Simulation summary

[ωB97X-D3(BJ)] gas-phase protonolysis TS for BBr₃ + CH₃CH₂OH → BBr₂OCH₂CH₃ + HBr, singlet path: H-Br distance (forming bond) = 1.73 Å, H-Br Mayer bond order (forming bond) = 0.51
[HSE06 hybrid DFT] ordered Hf₀.₅Zr₀.₅O₂ in Pc, Ti_Hf-Al_Hf complex, polar orthorhombic phase, Hf and Zr in alternate (001) planes, charge -2, spin 1/2, about C1 symmetry, nucleus: O with 1 Ti at 2.07 Å, 1 Zr at 2.10 Å and 1 Hf at 2.13 Å, 2.07 Å from the atom with the most spin: principal ¹⁷O hyperfine value (smallest in size) = -0.21 MHz, principal ¹⁷O hyperfine value (middle in size) = 5.51 MHz, principal ¹⁷O hyperfine value (largest in size) = 6.79 MHz, core-polarization part of the isotropic ¹⁷O hyperfine coupling = 0.21 MHz
[DD-RSH-CAM] ordered AlSb₀.₇₅As₀.₂₅ in P4̄3m, Pb_Al center, an ordered alloy (remark: this method missed its lab check on levels): zero phonon line (hole capture at charge 0) = 1.06 eV, relaxation energy (hole capture at charge 0) = 0.15 eV, mean phonon energy (hole capture at charge 0) = 24 meV, lower bound on the Huang Rhys factor (hole capture at charge 0) = 6.3, classical barrier to nonradiative capture (hole capture at charge 0) = 1.37 eV, emission peak if radiative (hole capture at charge 0) = 0.91 eV
[DFT-LDA] anatase TiO2 with 4 Zn for Ti and 8 Ta for Ti in 12 formula units, lowest arrangement found, stress-free (remark: the same calculation in r2SCAN+rVV10 missed its lab check; these methods wrongly put other TiO2 phases below rutile): energy relative to the rutile phase = 106.7 meV per formula unit
[HSE06 hybrid DFT] monoclinic ZrO2 in P21/c, Ga on Zr's site next to Nb on Zr's site, charge -1, spin 1/2, about C1 symmetry, nucleus: O with 1 Nb at 2.13 Å and 3 Zr at 2.16 to 2.28 Å, 2.13 Å from the atom with the most spin: principal ¹⁷O hyperfine value (smallest in size) = 2.93 MHz, principal ¹⁷O hyperfine value (middle in size) = 4.33 MHz, principal ¹⁷O hyperfine value (largest in size) = -4.46 MHz, core-polarization part of the isotropic ¹⁷O hyperfine coupling = 0.58 MHz
[RPBE//rev-vdW-DF2] SiH₂N(CH₃)₂/CoSi₂(110) with mixed Co/Si termination (remark: the same calculation in rev-vdW-DF2 missed its lab check): formation energy (against CH4(g), NH3(g), SiH4(g) and H2(g)) = 1.76 eV
[LDA on r2SCAN+rVV10 geometries] β-Ga₂O₃ film (C2/m phase, (100) orientation, free-standing, 6 cation layers), indexed on a 12.2 × 3.0 × 5.8 Å cell, 2×1 cell, bare, doped with 1 Al for Ga per 35 Å² cell, dopants in the second cation layer (remark: not checked against measurements): solution energy (taking up corundum and giving off β-Ga2O3) = 0.251 eV per Al, change on doping in the vacuum-level step (face near the dopants minus far face) = 0.00 eV
[r2SCAN on HSE06 geometries] sapphire (Al₂O₃), Y_Al-Ga_Al complex, charge -1, spin 1/2, about C1 symmetry, nucleus: O with 2 Al at 1.70 to 1.78 Å and 1 Y at 2.03 Å, 2.39 Å from the atom with the most spin (remark: this charge is never the stable one): quadrupole coupling eQVzz/h of ¹⁷O = -2.52 MHz, net spin on the atom (in its Voronoi cell) = 0.096 electrons
[harmonic transition-state theory on RPBE//rev-vdW-DF2] the reaction CoH(PF3)4* → CoH(PF3)3* + PF3* on Co/Si-terminated CoSi(100) precovered with 5.1 CH3 per nm², 1.56 nm² cell (remark: it may split as it lands; only an estimate, as no saddle converged; may be too fast, as any rise to the separated fragments isn't counted; the reactant is unbound in this method, so this means little): log10 of the forward rate constant in s⁻¹ (200 °C) = -22.7, log10 of the forward rate constant in s⁻¹ (300 °C) = -16.8, log10 of the forward rate constant in s⁻¹ (400 °C) = -12.6
[PBE0-D3(BJ)//ωB97X-D3(BJ)] gas-phase dissociative ionization e⁻ + Si(OMe)3(dmae) → Si(OMe)2(dmae)⁺ + OCH3 + 2 e⁻, dmae: 2-dimethylaminoethoxo (remark: not checked against measurements): thermochemical threshold energy at 0 K = 8.77 eV
[harmonic transition-state theory on optB88-vdW//rev-vdW-DF2] dissociation of adsorbed HCHO into adsorbed CH₂ and O on the Ir(111) surface precovered with 1.9 MeCp ligands per nm², 1.61 nm² cell (remark: the same calculation in rev-vdW-DF2 missed its lab check on clean surfaces' barriers): log10 of the forward rate constant in s⁻¹ (200 °C) = 2.9, log10 of the forward rate constant in s⁻¹ (300 °C) = 4.7, log10 of the forward rate constant in s⁻¹ (400 °C) = 5.9
[DFT (PBEsol)] β-Si₃N₄(0001) (NH₂: 6.0 nm⁻², NH: 6.0 nm⁻²), band of the rock of NH2 bonded to Si (mixed with the bend of CH bonded to two C and Ru; 2 modes per cell) at the reacting site after the step N-H* + RuCp2 → N-Ru(C5H5)* + CpH, 1.5 nm² cell (remark: not checked against measurements; the product may have lower forms): infrared intensity (per cell, field normal to the surface) = 38 km/mol
[r2SCAN+rVV10//rev-vdW-DF2] WCl6 adsorbed on Si-terminated tetragonal WSi2(112) precovered with 4.8 CH3 per nm², 1.24 nm² cell (remark: the same calculation in rev-vdW-DF2 missed its lab check on clean surfaces; includes a transfer of charge that depends on the cell, and is probably overstated): adsorption energy (negative if bound) = -1.05 eV
[ωB97M-V/C-PCM//B3LYP-D4] Si–Si bond cleavage in the silicon cluster model SiH₃-SiH₃ by HF in water, no further explicit waters, etchant at 1 mol/L, direct path with no adduct (remark: this method missed its lab check): Gibbs energy of the reactant complex relative to the separated reactants (25 °C) = 20.0 kJ/mol, Gibbs energy of the transition state relative to the separated reactants (Si-F forms, Si-Si breaks and H transfer, 25 °C) = 189.7 kJ/mol, Gibbs energy of the product complex relative to the separated reactants (25 °C) = -92.7 kJ/mol
[BEEF-vdW on rev-vdW-DF2 geometries] bare Ta(110), ordered monolayer of the amine C12H27N (R-NH2 → RNH2*, R = dodecyl), 3.72 molecules per nm², 2 per cell (remark: not checked against measurements): reaction energy per molecule (from the uncoated surface and the gas, negative if favourable) = -1.51 eV, work function of the uncoated surface = 5.01 eV
[rev-vdW-DF2] MgCl₂ (top)/SnS₂ (bottom) bilayer with antiparallel alignment and AbC AcB stacking, sites lettered from the bottom, anions in capitals, strained to a common lattice (remark: not checked against measurements): interlayer spacing between the facing atomic planes = 3.095 Å, electrostatic potential step (vacuum above minus below) = 107.2 mV, interlayer shear mode of rigid layers = 18.6 cm-1, interlayer breathing mode of rigid layers = 37.8 cm-1
[r2SCAN on HSE06 geometries] 4H-SiC in P63mc, B on C's site next to Be on Si's site, 4H polytype, charge -2, spin 1/2, on the hexagonal site of Si and the quasi-cubic site of C, about Cs symmetry, nucleus: C with 4 Si at 1.87 to 1.91 Å, 3.07 Å from the atom with the most spin, mean of 2 alike: net spin on the atom (in its Voronoi cell) = 0.038 electrons
[r2SCAN meta-GGA] MoP in P6̄m2, self-supporting film (orientation (0001), thickness 3.02 nm), 19 atomic layers, both faces Mo-terminated, with 5.5 F atoms/nm² adsorbed in an ordered layer on the top face, 300 K, current along [1-100] (remark: not checked against measurements): ballistic conductance per width (Fermi level shifted by -0.2 eV) = 21.9 G₀/nm, ballistic conductance per width (Fermi level shifted by -0.1 eV) = 22.4 G₀/nm, ballistic conductance per width (Fermi level shifted by +0.1 eV) = 20.8 G₀/nm, ballistic conductance per width (Fermi level shifted by +0.2 eV) = 20.5 G₀/nm
[r2SCAN+rVV10] α-cristobalite SiO2(101) with 4.9 single silanols per nm², band of the bend of OH bonded to Si (mixed with the Si-O stretch of OH bonded to Si; motion of the slab's own bonds; 5 modes per cell) at the reacting site after the step Sn-O-H* + HfCl4 → Sn-O-HfCl3* + HCl (earlier: SnCl4 binds at O-H and loses Cl as HCl, then H2O replaces the grafted group's Cl with OH, releasing HCl (three times)), 1.6 nm² cell (remark: the product may have lower forms): share of the named motion in the band = 51 %
[r2SCAN+rVV10] Ta(110)/wz-Ga₀.₆₇Sc₀.₃₃N(0001)/Ta(110) heterostructure under short-circuit conditions, 8 cation planes thick, ordered alloy with zigzag chains of the rarer cation, bcc Ta strained to fit the film, single domain, at the interface that the polarization points toward (remark: not checked against measurements; the electrode is strained by up to 6.4%; an interface reacted; the film reconstructed here): areal density of contacts from the film's N to the electrode's Ta = 28.2 per nm², shortest length of contacts from the film's N to the electrode's Ta = 2.03 Å, mean length of contacts from the film's N to the electrode's Ta = 2.23 Å, areal density of contacts from the film's Ga to the electrode's Ta = 25.8 per nm², shortest length of contacts from the film's Ga to the electrode's Ta = 2.66 Å, mean length of contacts from the film's Ga to the electrode's Ta = 2.88 Å
[HSE06 hybrid DFT] GaN, V_N-Al_Ga complex, net spin 0 μB at charge +3 and 1 μB at charge +2 (remark: one charge is never the lowest (negative U); the pair isn't bound at some charges; such values missed their lab check): relaxation energy (charge +3, from the geometry of charge +2) = 0.92 eV, Huang Rhys factor (charge +3, from the geometry of charge +2) = 39, effective phonon energy (charge +3, along the +3/+2 configuration coordinate) = 21 meV, relaxation energy (charge +2, from the geometry of charge +3) = 1.03 eV, Huang Rhys factor (charge +2, from the geometry of charge +3) = 40, effective phonon energy (charge +2, along the +3/+2 configuration coordinate) = 23 meV
[r2SCAN+rVV10] CuLaP₂Se₆ (monolayer, CuInP₂S₆-type), lowest form kept from a search in a 1×2 cell, on the polar form's lattice, space group P1 (remark: not checked against measurements; only roughly relaxed, and may have returned to the polar or another known form): energy relative to the polar form = -185.00 meV per 10-atom cell, magnitude of the electrostatic potential step across it = 0.35 V, thickness between its outer atomic planes = 4.53 Å
[RPBE//rev-vdW-DF2] TiF₄* + SiI₃* → TiF₃* + SiFI₃* step on the (0001) surface of Ti₅Si₃ with mixed Si/Ti termination (remark: the program warned about an electronic state): activation barrier from the separately adsorbed reactants = 1.62 eV
[r2SCAN meta-GGA] La on Hf's site in a stack of monoclinic HfO2(001) between TiN(111) electrodes, 7.7 Å from the electrode's outer plane at interface 2, in the monoclinic HfO2, at a site bonded to 7 O, 6.3×10¹³ per cm² (remark: one site in one model): number of Bader electrons that the electrode gains from the defect = -0.06, length of the La atom's shortest bond, to O = 2.250 Å, Bader charge of the La atom = 2.15 e